Computed values

The reaction [C3H7O]* + MoO2Cl2 → Cl* + [C3H7O]MoO2Cl at a full inhibitor layer of isopropanol (bound by iPrOH → C3H7O* + ½ H2; 5.0 per nm²) on clean TiN(100) (surface cell area 1.78 nm², p = 10 Pa) was studied in transition-state theory on optB88-vdW//r2SCAN+rVV10 (remark: not checked against measurements; from a constrained structure, not a true saddle; the products lie above the transition state; the top may be a constrained point on the way into the layer; with estimated vibrations), where its log10 of the reaction probability per collision (400 °C) equals -9.3.